Co₂FeSi (Fm3̄m) / OFR2 (remark: doubtful) / spin polarisation near the Fermi level: -63.28 %